Pb2SnNb3O9 (P-3m1), -1.6% biaxial strain in the (0001) plane
functional: r2SCAN meta-GGA
strain perpendicular to the (0001) plane: 2.764 %

Au4Zn (R-3m), -1.2% biaxial strain in the (0001) plane
functional: DFT (PBE)
strain perpendicular to the (0001) plane: 1.357 %

ordered MoS0.5SeTe0.5 (P3m1), +0.75% biaxial strain in the (0001) plane
functional: PBE+D3(BJ)
strain perpendicular to the (0001) plane: -0.257 %

Mo3Ru3Co (R3m), +1.5% biaxial strain in the (0001) plane
functional: DFT (PBEsol)
strain perpendicular to the (0001) plane: -0.965 %